Computed values

[r²SCAN+rVV10] Sc2PbP (space group R-3m): shear modulus = 42 GPa, Young's modulus = 108 GPa
[RPA, on RPBE's structures] Ni3In2S2 shandite, (0001) facet: adsorption energy of CO in the RPA = -0.35 eV
[r²SCAN+rVV10] HgCd2Se3 (space group Cc): net magnetic moment = 0.0 μB/atom
[DFT (r2SCAN)] TaMoB (space group Cmcm), (151) facet: surface energy = 3.4 J/m2
[a learned potential, on slabs that it relaxed and DFT didn't] AgCr3O8 (space group C2/m): mean surface energy of the equilibrium shape, from slabs that a learned potential relaxed and DFT didn't = 0.57 J/m², share of the equilibrium shape on its main form of face, from slabs that a learned potential relaxed and DFT didn't = 42 %, flatness of the equilibrium shape, from slabs that a learned potential relaxed and DFT didn't = 1.59, elongation of the equilibrium shape, from slabs that a learned potential relaxed and DFT didn't = 1.12, sphericity of the equilibrium shape, from slabs that a learned potential relaxed and DFT didn't = 0.874
[DFT (r2SCAN)] Sr4HfO6 (space group R-3c), neutral V(O) defect: change of the net moment by a vacancy = 0.00 μB
[DFT (r2SCAN)] Ti2VO5 (space group Cmcm): bulk modulus = 191 GPa
[DFT (r2SCAN)] Fe11Ir5 (space group P4/mmm): shear modulus = 107 GPa, Young's modulus = 276 GPa
[DFT-PBEsol] LiTaTeO6 (space group R3): density = 6.67 g/cm³, energy above competing phases = -15 meV/atom
[r²SCAN+rVV10] HgSnSbP (space group Cc): net magnetic moment = 0.0 μB/atom
[DFT (r2SCAN)] ThPt2Ge2 (space group P4/nmm), (101) facet: surface energy = 1.4 J/m2
[r²SCAN+rVV10] NiAs-type cobalt monoantimonide, (20-21) facet: surface energy = 1.4 J/m2
[r²SCAN+rVV10] AgGa3(NO2)4(NO3)16 (space group P1) (remark: the magnetic order is undecided): net magnetic moment = 0.0 μB/atom
[DFT (r2SCAN)] Tm2Ir2Cu (space group Immm), (001) surface: surface energy = 1.6 J/m2
[r²SCAN+U] Ba7PbW16O48 (space group C2/m): bulk modulus = 91 GPa
[DFT (r2SCAN)] Dy5InAl2 (space group I4/mcm): shear modulus = 32 GPa, Young's modulus = 80 GPa
[r²SCAN+rVV10] YRu2CP (space group Cmcm), (132) surface: surface energy = 2.2 J/m2
[RPBE] Ta2Be3 (space group Cmcm): adsorption energy of H by RPBE = -0.879 eV
[r²SCAN+rVV10] Ga2SbP (space group P-4m2): density = 5.05 g/cm³, energy above competing phases = 77 meV/atom, cohesive energy = 3.39 eV/atom
[DFT-PBEsol] RbMo3S3 (space group P6_3/m), (10-10) facet: work function = 2.9 eV
[r²SCAN+rVV10] Ge5Te6 (space group C2/m): net magnetic moment = 0.0 μB/atom
[RPBE] AgIrTe4 (space group P21/c), (100) surface, slab: large: adsorption energy of OH by RPBE = 0.95 eV, adsorption energy of OOH by RPBE = 4.20 eV, adsorption energy of OH less that of OOH by RPBE = -3.255 eV
[DFT (r2SCAN)] molybdenum diphosphide (MoP2) (space group Cmc2_1): formation energy = -0.6 eV/atom
[DFT (r2SCAN)] HfRh2Sn2 (space group Pmmn): volume = 19 Å³/atom